Simulation summary

When the (110) surface plane of VRuIrGa intermetallic (space group F-43m) (film 4.2 angstroms in thickness) is calculated with BEEF-vdW, the density of states within about 0.2 eV of the Fermi level is 0.663 states/eV per atom.
When the (110) surface plane of gold germanide (Au3Ge2) (space group P-1) (film 8.9 angstroms in thickness) is calculated with r2SCAN (remark: doubtful), the density of states within about 0.2 eV of the Fermi level is 0.338 states/eV per atom.
When the (10-10) surface plane of Ba2LaAg6 intermetallic (space group P6/mmm) (film 21.6 angstroms in thickness) is calculated with HSE12s (remark: doubtful), the density of states within about 0.2 eV of the Fermi level is 0.518 states/eV per atom.
When the (100) surface of ScZrIn (space group I4mm) (6.6 Å film) is calculated with PBEsol, the density of states within about 0.2 eV of the Fermi level is 1.398 states/eV per atom.